Calculated properties

formula, space group, case, functional, result
RuTiSi, Pnma, +3% shear strain between [001] and [010], PBE, mean distance to the nearest neighbour 2.483 Å; shortest distance from Ti to its first shell of neighbours 2.691 Å; longest distance from Ti to its first shell of neighbours 3.498 Å
Cu3Pd2, P4/mmm, +1.12% shear strain between [110] and [001], LDA, mean distance to the nearest neighbour 2.494 Å; shortest distance from Pd to its first shell of neighbours 2.525 Å; longest distance from Pd to its first shell of neighbours 2.939 Å
VCaSrO4, I4mm, +2.25% shear strain between [001] and [110], PBE, mean distance to the nearest neighbour 2.064 Å; shortest distance from O to its first shell of neighbours 1.889 Å; longest distance from O to its first shell of neighbours 2.080 Å
NbP, I41md, "+1.5% biaxial strain in the (110) plane, other dimensions held", PBEsol, mean distance to the nearest neighbour 2.531 Å; shortest distance from P to its first shell of neighbours 2.531 Å; longest distance from P to its first shell of neighbours 2.564 Å
NiWMo2, Cmm2, "+1.6% uniaxial strain along [100], other dimensions held", PBEsol, mean distance to the nearest neighbour 2.572 Å; shortest distance from Ni to its first shell of neighbours 2.536 Å; longest distance from Ni to its first shell of neighbours 3.270 Å
Mo3C2, Pnma, on the lattice of Cr3C2, PBE, mean distance to the nearest neighbour 2.037 Å; mean distance from the Mo site to its first shell of neighbours 2.051 Å
Sr2HfZrO6, P21/c, "+2.4% biaxial strain in the (001) plane, other dimensions held", r2SCAN, mean distance to the nearest neighbour 2.205 Å; shortest distance from Zr to its first shell of neighbours 2.113 Å; longest distance from Zr to its first shell of neighbours 2.145 Å
Si5GeN8, Cc, +6.75% shear strain between [001] and [010], PBEsol, mean distance to the nearest neighbour 1.743 Å; shortest distance from Si to its first shell of neighbours 1.714 Å; longest distance from Si to its first shell of neighbours 1.775 Å
ordered CdSe0.5Te0.5, Cm, "+2% biaxial strain in the (001) plane, other dimensions held", PBEsol, mean distance to the nearest neighbour 2.727 Å; shortest distance from Te to its first shell of neighbours 2.810 Å; longest distance from Te to its first shell of neighbours 2.866 Å
NaCuSe, P4/nmm, "+2% uniaxial strain along [110], other dimensions held", PBEsol, mean distance to the nearest neighbour 2.666 Å; shortest distance from Cu to its first shell of neighbours 2.519 Å; longest distance from Cu to its first shell of neighbours 2.519 Å
TiHfMgO5, Amm2, "-3% biaxial strain in the (100) plane, other dimensions held", PBEsol, mean distance to the nearest neighbour 1.911 Å; shortest distance from Ti to its first shell of neighbours 1.780 Å; longest distance from Ti to its first shell of neighbours 2.112 Å
V2TiSi2C5, R3m, on the lattice of TiMo2Si2C5, PBE, mean distance to the nearest neighbour 1.958 Å; mean distance from the V site to its 4 nearest neighbours 1.987 Å
MnCoSn2O6, R3, "-3.6% biaxial strain in the (0001) plane, other dimensions held", PBEsol, mean distance to the nearest neighbour 1.991 Å; shortest distance from O to its first shell of neighbours 1.968 Å; longest distance from O to its first shell of neighbours 2.177 Å
CuInO, Aem2, "-3% uniaxial strain along [100], other dimensions held", PBE, mean distance to the nearest neighbour 2.005 Å; shortest distance from In to its first shell of neighbours 2.138 Å; longest distance from In to its first shell of neighbours 2.553 Å
TaHf2Se6, P-3m1, on the lattice of Hf2VSe6, rev-vdW-DF2, mean distance to the nearest neighbour 2.641 Å; mean distance from the Ta site to its 6 nearest neighbours 2.628 Å
ordered Sn0.25Si0.75, P3m1, on the lattice of GeSi3, PBEsol, mean distance to the nearest neighbour 2.324 Å; mean distance from the Sn site to its 4 nearest neighbours 2.452 Å
TiSnO2Se, Pmm2, on the lattice of SnTiO2S, LDA, mean distance to the nearest neighbour 2.123 Å; mean distance from the Se site to its 4 nearest neighbours 2.610 Å
CdGeTi2O6, R3, on the lattice of MgGeTi2O6, PBE, mean distance to the nearest neighbour 1.931 Å; mean distance from the Cd site to its 6 nearest neighbours 2.283 Å
TaAs, I41md, "+3% biaxial strain in the (110) plane, other dimensions held", PBEsol, mean distance to the nearest neighbour 2.622 Å; shortest distance from As to its first shell of neighbours 2.622 Å; longest distance from As to its first shell of neighbours 2.690 Å
PtHfS4, P2/m, "+2.4% biaxial strain in the (100) plane, other dimensions held", rev-vdW-DF2, mean distance to the nearest neighbour 2.466 Å; shortest distance from Pt to its first shell of neighbours 2.442 Å; longest distance from Pt to its first shell of neighbours 2.453 Å
ZnGePSb, I212121, on the lattice of ZnSnPSb, PBEsol, mean distance to the nearest neighbour 2.526 Å; mean distance from the Ge site to its 4 nearest neighbours 2.581 Å
ordered Hf1.5Zr0.5CN, Pm, "+1% uniaxial strain along [001], other dimensions held", PBEsol, mean distance to the nearest neighbour 2.279 Å; shortest distance from N to its first shell of neighbours 2.275 Å; longest distance from N to its first shell of neighbours 2.330 Å
AlIn2P3, P3m1, on the lattice of In2AlAs3, r2SCAN, mean distance to the nearest neighbour 2.537 Å; mean distance from the P site to its 4 nearest neighbours 2.584 Å
BC8 Sn, -, "+2% uniaxial strain along [001], other dimensions held", PBEsol, mean distance to the nearest neighbour 2.857 Å; shortest distance from Sn to its first shell of neighbours 2.857 Å; longest distance from Sn to its first shell of neighbours 2.875 Å